Simulation summary

At the r2SCAN level, Y2Rh2Si in C2/c shows an interband part of Im ε(ω) at a photon energy of 0.5 eV of 52, an interband part of Im ε(ω) at a photon energy of 0.75 eV of 44, an interband part of Im ε(ω) at a photon energy of 1 eV of 39, an interband part of Im ε(ω) at a photon energy of 1.25 eV of 29, an interband part of Im ε(ω) at a photon energy of 1.5 eV of 22 and an interband part of Im ε(ω) at a photon energy of 2 eV of 15.